Calculated properties

Be4ZrC3 (R-3m) was studied in r2SCAN, where its formation enthalpy equals -0.41 eV atom⁻¹.
Within HSE06+D3, IrInFeS5 (P2/m) is found to have a formation enthalpy of -0.60 eV atom⁻¹.
SnZr2O6 (Pbcn) was studied in r²SCAN+rVV10, where its formation enthalpy equals -3.14 eV atom⁻¹.
Within r²SCAN+rVV10, Cu2Bi2O5 (Pcc2) is found to have a formation enthalpy of -1.08 eV atom⁻¹.
Y3RuSb4 (P-3m1) was studied in r²SCAN+rVV10, where its formation enthalpy equals -1.02 eV atom⁻¹.
TaAu2F3 (P21/m) was studied in r2SCAN, where its formation enthalpy equals -2.05 eV atom⁻¹.
Ba2As (I-42d) was studied in r2SCAN, where its formation enthalpy equals -1.12 eV atom⁻¹.
HfPdBi2O6 (R-3m) was studied in r²SCAN+rVV10, where its formation enthalpy equals -1.71 eV atom⁻¹.
Within r2SCAN, W3C2 (Pnma) is found to have a formation enthalpy of 0.12 eV atom⁻¹.
Zn2VHf (Pmn21) was studied in r2SCAN, where its formation enthalpy equals -0.21 eV atom⁻¹.
Within r²SCAN+rVV10, CdPt (P213) is found to have a formation enthalpy of -0.25 eV atom⁻¹.
InGaO (Pbca) was studied in r2SCAN, where its formation enthalpy equals -1.14 eV atom⁻¹.